First-principles data

ordered W0.25Mo0.75 [Fm-3m], Fe-on-Mo substitution (FeMo) (next to 4 Mo and 4 W), 16.7% Fe doping by BLYP → M_tot per cell 1.94 μ_B, max. atomic spin moment ms 2.077 μ_B
MgPd4Sn2 [R-3m], (0001) surface plane, 21.7 Å thick layer by DFT (PBEsol) → near-Fermi-level density of states (DOS, window half-width ≈ 0.2 eV) 0.457 states/eV per atom
Ti3Ta3C4Si2 [P-3m1], neutral Si vacancy defect (VSi), periodic cell with 48 atoms by DFT (PBEsol) → near-Fermi-level density of states (DOS, window half-width ≈ 0.4 eV) 0.356 states/eV per atom
BaLaCuO4 [I4mm], neutral O vacancy defect (VO) (next to 1 Cu and 1 La), 35-atom host supercell, chemical potentials taken from the elemental phases by r2SCAN meta-GGA → formation energy E_f 2.1 eV
Cs2SnBr3ClI2 [Fmm2] by r2SCAN meta-GGA → calculated VBM–CBM gap 1.2 eV
Mg3Pd, (11-20)-oriented film, t ≈ 12 Å, outermost Mg atoms replaced with Au by HISS → electron work function 4.5 eV
Fe6Co4PdNi [P4mm], Mn substituting for Co (next to 5 Co and 8 Fe), 25% Mn by DFT (PBEsol) → near-Fermi-level density of states (DOS, window half-width ≈ 0.4 eV) 1.058 states/eV per atom, spin polarization around the Fermi energy -37.86 %, M_tot per cell 22.31 μ_B, max. atomic spin moment ms 2.853 μ_B
TiNb2Sn [F-43m] by MACE-MPA-0 (machine-learned potential) → isotropic shear modulus μ (Hill approximation) 34.82 GPa, Young's modulus (Voigt–Reuss–Hill average) 97.42 GPa, C11 185.2 GPa, C12 148.6 GPa, C44 53.43 GPa, νH 0.399
Ta2W3Mo2 [C2/m], neutral W vacancy defect (VW) (8-fold site), periodic cell with 28 atoms by r2SCAN meta-GGA → mean outward relaxation of the nearest neighbours around the defect -0.047 Å, largest displacement of a host atom 0.099 Å
Pt2ZnSi2 [C2/m], (110) surface, 8.2 Å film by r2SCAN meta-GGA → near-Fermi-level density of states (DOS, window half-width ≈ 0.2 eV) 0.253 states/eV per atom
MgB4 [Pnma] by N12-SX → calculated maximum bandgap in the neighbourhood of the Fermi energy 0.648 eV, calculated highest occupied to lowest unoccupied eigenvalue gap 0.648 eV
CsRbAg2HfSe4 [P2], neutral Rb vacancy defect (VRb), 36-atom host supercell, chemical potentials taken from the elemental phases by DFT-LDA (remark: doubtful: it includes the strain energy of another functional's geometry) → formation energy E_f 3.1 eV
wolframite-type ScTaO4 [P2/c], Gd substituting for Sc, 1 in 4 by DFT (PBEsol) → M_tot per cell 7 μ_B, max. atomic spin moment ms 6.743 μ_B
TiTa2Mo5 [I4/mmm], neutral Ta vacancy defect (VTa), periodic cell with 32 atoms by BEEF-vdW → near-Fermi-level density of states (DOS, window half-width ≈ 0.4 eV) 0.874 states/eV per atom
chalcopyrite CdSiP2, Pd-on-Cd substitution (PdCd), 1/10 substitution by PET-OMat-S (machine-learned potential) → substitutional energy 0.3 eV
La2Pd6P [R-3m] by r2SCAN meta-GGA → volume 19 Å^3/atom